{"compound": "Mn/1H-MoSe2 free-standing monolayer with one Se2 double vacancy, both Se atoms of a column removed (one Mn atom)", "method": "r2SCAN+rVV10", "remark": "not checked against measurements; the top is a crossing of two electronic states; assumes that the spin changes freely", "penetration barrier through the sheet from the landing site [eV]": 2.24}
{"compound": "Ru(0001), with a full layer of H in fcc hollows", "system": "C atom (in C6H19N2Si, which has no bond to the surface; bonded to 3 H and N; C-N 1.49 Å; one of 3 alike) of reacted SiMe2(NMe2)2 (turned into C6H19N2Si (with H from the slab, with no bond to the surface)), coverage 0.99 per nm²", "method": "PBEsol ΔSCF on r2SCAN+rVV10 geometries", "remark": "not checked against measurements; other products may be lower; the hole is probably overscreened in this small cell; a charge-transfer final state, so the main line may lie higher", "vacuum-referenced C 1s binding-energy shift (work function of the adsorbate-free surface added) vs. gas-phase SiMe2(NMe2)2 (C bonded to 3 H and N) [eV]": 1.10}
{"compound": "bare WC(0001), ending in W", "system": "reaction SiMe3(NMe2) → SiMe3* + NMe2* (SiMe3(NMe2) = (dimethylamino)trimethylsilane), 0.88 nm² cell", "method": "r2SCAN+rVV10", "remark": "an unconfirmed saddle", "Bader net atomic charge of the reacting W at the saddle point [e]": 1.00, "Bader net atomic charge of the reacting Si at the saddle point [e]": 2.53, "Bader net atomic charge of the reacting N at the saddle point [e]": -1.45}
{"compound": "single Cu interstitial in borosilicate glass containing four B per 15 Si atoms", "system": "q = +1, cell-to-cell mean", "method": "r2SCAN+rVV10 on r2SCAN geometries", "remark": "not checked against measurements; the glass is a bond-switching model", "Em (10 Å, from lowest-energy site) [eV]": 0.69}
{"compound": "reaction NbCp(CO)3* → Nb(CO)3* + (Cp)* on Si-terminated NbSi2(10-12)", "method": "rev-vdW-DF2", "remark": "the saddle has no imaginary mode on a rigid slab; the surface itself rearranges; the barrier may be too low, as DFT didn't follow the whole path; the barrier may be far too high, as the path may not begin at the reactant's lowest pose; DFT didn't follow the whole path", "length of the breaking Nb-C bond in the transition state [Å]": 3.29, "Q_ads^TS (Bader, net) [e]": -1.93, "ZPE difference between transition state and initial state [eV]": -0.10}
{"compound": "zinc blende ZnO with uncompensated vacancies on 2.08% of the O sites", "system": "unstrained Zn48O47 supercell", "method": "HSE06 on r2SCAN+rVV10 geometries", "remark": "not checked against measurements", "highest occupied level relative to that of the wurtzite phase, aligned at the anions [eV]": -0.04, "ΔEc relative to wurtzite (anion-aligned) [eV]": -0.11}
{"compound": "gas-phase reaction GeI4 + HF → GeFI3 + HI", "method": "transition-state theory on r2SCAN-D4//PBE0-D3(BJ)", "remark": "not checked against measurements; the barrier from the reactants' complex may be much higher", "log10 of the pseudo-first-order rate constant in s⁻¹ at 100 Pa of co-reactant and 200 °C": -8.4, "log10 of the pseudo-first-order rate constant in s⁻¹ at 100 Pa of co-reactant and 300 °C": -6.3, "log10 of the pseudo-first-order rate constant in s⁻¹ at 100 Pa of co-reactant and 400 °C": -4.9}
{"compound": "amorphous SiO2 sandwiched between two Pt(111) electrodes", "system": "O atom (bonded to 2 Si at 1.62 to 1.64 Å with an angle of 132°; 3.7 Å into the amorphous SiO2 from the electrode's outer plane) in a stack", "method": "r2SCAN meta-GGA", "remark": "one small model of the interface; the stack has a lower, rebuilt form", "topological (Bader) charge of O in the ground state [e]": -1.68, "occupancy gain of the atom carrying the core hole (states within about ±1 eV of EF)": 0.00}
{"compound": "Ni(CO)3 on Ni/Si-terminated NiSi(111) with 5.2 preadsorbed Si atoms per nm²", "system": "supercell area of 1.16 nm²", "method": "rev-vdW-DF2", "remark": "this method missed its lab check on clean surfaces; an adsorbed state may be short-lived", "adsorption energy relative to that on the clean surface (positive = destabilized) [eV]": 0.39}
{"compound": "HfO2", "space_group": "P21/c", "system": "baddeleyite structure, axes a < b < c, β = 100°, in compression along [100], other stresses relaxed", "method": "r2SCAN meta-GGA", "change in volume when compressed to 12% strain [%]": -6.5, "change in volume when compressed to 14% strain [%]": -7.3}
{"compound": "bare α-quartz SiO2(0001), closed by siloxane bridges", "system": "recoil ejection of Si from the surface, 1.44 nm² slab at 0 K, Si launched along the outward normal from 0.63 Å below the top atom, 4 bonds to substrate O", "method": "HSE06 on r2SCAN geometries", "remark": "not checked against measurements", "ΔE for removal of neutral Si to infinity (all atoms frozen) [eV]": 20.78}
{"compound": "amorphous Ga2O3 (a-Ga2O3)", "system": "Ga atom (neighbours O at 1.84, 1.85 and 1.86 Å; nearest metal Ga at 2.94 Å; 1.66 Å from the defect) with the most spin in its sphere at an O vacancy (charge +1; the missing O was bonded to 3 Ga; nearest metals Ga at 1.7 Å, Ga at 1.8 Å, Ga at 2.1 Å, Ga at 3.1 Å and Ga at 3.1 Å)", "method": "LAK on r2SCAN geometries", "remark": "a learned potential made the glass; this form is never the stable one in HSE06", "Ns↑ − Ns↓ in the atom's PAW sphere [electrons]": 0.130, "l = 1 projected spin population in the atom's PAW augmentation sphere [electrons]": 0.116, "d-projected spin population within the atomic PAW sphere [electrons]": 0.004}
{"compound": "Ca2MgPt2", "space_group": "No. 71", "system": "(100) single crystal, transport along [010], fully diffuse surface scattering (p = 0)", "method": "r2SCAN + a Boltzmann size-effect model", "remark": "not checked against measurements; its bulk resistivity comes from a calculation that missed its lab check", "square-wire resistivity at 295 K and 5 nm linewidth [uOhm cm]": 23.8, "square-wire resistivity at 295 K and 10 nm linewidth [uOhm cm]": 16.5, "square-wire resistivity at 295 K and 20 nm linewidth [uOhm cm]": 12.5}
{"compound": "Sr", "space_group": "Im-3m", "system": "r2SCAN structure", "method": "r2SCAN with spin–orbit coupling", "⟨vF⟩ [×10⁵ m/s]": 3.92}
{"compound": "insertion channel of the gas-phase SiCl2 + AlH(CH3)2 reaction leading to AlH(SiCl2CH3)(CH3)", "method": "ωB97X-D3(BJ)", "Al–C bond distance (reacting bond, first reactant) [Å]": 1.95, "BO_Mayer(Al–C) of the reacting bond in reactant 1": 1.06, "Hirshfeld stockholder charge of the first reactant's aluminum atom [e]": 0.55}
{"compound": "amorphous In-Ga-Zn oxide (In:Ga:Zn = 1:2:1)", "system": "Ga atom (neighbours O at 1.87, 1.94, 2.00, 2.00 and 2.03 Å; nearest metal Ga at 2.95 Å; 1.85 Å from the defect) at an O vacancy (charge +1; the missing O was bonded to 3 Ga; nearest metals Ga at 1.8 Å, Ga at 1.9 Å, Ga at 2.1 Å, Zn at 2.7 Å and Ga at 3.6 Å)", "method": "LAK on r2SCAN geometries", "remark": "not checked against measurements; a learned potential made the glass; the isotropic part lacks core polarization; this form is never the stable one in HSE06", "a_iso for ⁶⁹Ga [MHz]": 24.2, "⁶⁹Ga principal hyperfine coupling (smallest in magnitude) [MHz]": 11.3, "gallium-69 principal hyperfine parameter A of intermediate magnitude [MHz]": 13.3, "principal value of A(⁶⁹Ga) with the largest magnitude [MHz]": 48.0}
{"compound": "amorphous indium gallium zinc oxide with an atomic ratio of In:Ga:Zn = 2:1:1", "system": "O atom (bonded to 1 Ga and 2 Zn; to 1 Ga and 3 Zn without the defect; 3.32 Å from the defect) at an O vacancy (charge +2; the missing O was bonded to 1 In, 2 Ga and 1 Zn; nearest metals Ga at 2.1 Å, Ga at 2.2 Å, In at 2.7 Å, Ga at 3.0 Å and Zn at 3.1 Å)", "method": "LAK on r2SCAN geometries", "remark": "such values missed their lab check; a learned potential made the glass; includes a lasting rearrangement of the glass", "¹⁷O quadrupole coupling C_Q (eQV_zz/h) [MHz]": 5.07}
{"compound": "titanium monosilicide (TiSi)", "space_group": "No. 62", "system": "(111) face, outer planes as cut: Si/Ti/Si/Ti at depths of 0.0/0.6/0.8/1.0 Å, axes: 6.5 × 3.6 × 5.0 Å", "method": "rev-vdW-DF2", "remark": "not checked against measurements", "workfunction [eV]": 4.59}
{"compound": "the aqueous equilibrium [Mn(NH3)(H2O)5]³⁺ ⇌ [Mn(NH3)(OH)(H2O)4]²⁺ + H⁺", "method": "ωB97M-V/C-PCM//B3LYP-D4 with no outer waters and a literature proton hydration energy", "remark": "the same calculation in ωB97M-V/SMD missed its lab check", "pKa value at 25 °C": -16.3}
{"compound": "diamond (carbon)", "system": "Cl at a substitutional site (ClC)", "method": "r2SCAN meta-GGA", "remark": "the spin is unsure", "unpaired-electron count n_unp at a net charge of +2": 1, "unpaired-electron count n_unp at a net charge of +1": 0.0, "unpaired-electron count n_unp at a net charge of 0": 1, "unpaired-electron count n_unp at a net charge of -1": 2, "unpaired-electron count n_unp at a net charge of -2": 1, "Cl local moment for q = +2 (PAW sphere) [Bohr magnetons]": 0.11}
{"compound": "TiN(111) + 1 ML O (next-layer N sites) + 1/3 ML H (on O)", "system": "trimethylaluminium adsorbed, surface cell area 0.93 nm², p = 10 Pa", "method": "transition-state theory on r2SCAN+rVV10", "remark": "not checked against measurements", "log10 of the equilibrium fractional coverage by the intact molecule at 250 °C, ignoring reactions": -0.1}
{"compound": "CoSi2(001)/Pca2_1-Hf0.5Zr0.5O2(001)/CoSi2(001) junction in short circuit with Si termination of both electrodes", "system": "8-cation-layer single-domain film, chemically ordered alloy, fluorite-type CoSi2 electrodes strained to match it, atomically abrupt interfaces, cubic fluorite as the polarization reference", "method": "r2SCAN+rVV10", "remark": "this method missed its lab check; the electrode is strained by up to 5.1%; includes any change in the interface's bonding", "n-type SBH difference between polarization states (away from minus toward the electrode) [eV]": 0.10, "Φn(P away from electrode) − Φn(P toward electrode), scaled to a thick film [eV]": 0.10, "effective screening length of the electrodes [Å]": 0.008}
{"compound": "Cl-covered Si(001)-2×1", "system": "reaction GeH4(g) + Cl* → GeH3* + HCl(g) (exchange with a surface group; the two bonds swap partners) at a surface Ge atom next to Si, 2.36 nm² supercell", "method": "ωB97M-V//r2SCAN+rVV10", "remark": "not checked against measurements; includes a rearrangement after desorption", "E_des of the gaseous product [eV]": -0.09}
{"compound": "interstitial C at the Σ5 (310)[001] symmetric tilt grain boundary in θ-CuAl2", "system": "one segregated atom for every 0.91 nm² of boundary", "method": "RPBE", "remark": "not checked against measurements", "most negative segregation energy from an interstitial site in bulk CuAl2 (negative if segregation is favoured) [eV]": -0.24}